First-principles data

LC-ωPBE-D3(BJ)/SMD//B3LYP-D4 predicts that scission of the Zn-O linkage in Zn(OH)(H2O)2-OSn(OH)3, a cluster model for an oxide containing In, Ga, Zn or Sn such as IGZO or ITO, by H2C2O4 in water (microsolvated by 3 extra waters, 1 mol/L etchant, metal binds the entering ligand first) (remark: this method missed its lab check; the change with temperature is unreliable; the metal has fewer neighbors than in many solids, so may react far more easily than its film; the metal may hold too few waters; ωB97M-V's barriers on metals are below measured ones; forms with a further bridge, which can be much lower, were left out) has a log10 of the Eyring rate per bond in s⁻¹ (80 °C, 1 mol/L of etchant) of 10.9.
r²SCAN ΔSCF on r²SCAN+rVV10 geometries gives a C atom (bonded to 2 H and 2 C; one of 2 alike) of intact adsorbed BuNH2 on 1 ML H(fcc)/Ru(0001) (coverage 0.99 × 10¹⁴ cm⁻²) (remark: not checked against measurements) an initial-state part of the C 1s shift (relative to C bonded to 2 H and 2 C in gaseous BuNH2, a mean over 2 such atoms, after adding the adsorbate-free surface's work function) of 1.08 eV.